{"compound": "Ba3Lu2OsO9", "space_group": "P-3m1, no. 164", "method": "r2SCAN", "bare plasma frequency ωpl [eV]": 1.09, "r.m.s. Fermi speed [×10⁵ m/s]": 1.28, "interconnect figure of merit ρλ [×10⁻¹⁶ Ω m²]": 57.0, "smallest principal plasma frequency [eV]": 0.67, "max. plasma freq. [eV]": 1.25, "ρ × λ (best axis) [×10⁻¹⁶ Ω m²]": 45.0}